First-principles data

Within HSE06 + SOC, In0.875Al0.125As0.625P0.375/InP on InP(110) is found to have a conduction band offset (InP relative to In₀.₈₇₅Al₀.₁₂₅As₀.₆₂₅P₀.₃₇₅) of 0.082 eV, a valence band offset (In₀.₈₇₅Al₀.₁₂₅As₀.₆₂₅P₀.₃₇₅ relative to InP) of 0.321 eV, a computed band gap E_g of In₀.₈₇₅Al₀.₁₂₅As₀.₆₂₅P₀.₃₇₅ of 0.981 eV and a computed band gap E_g of InP of 1.384 eV.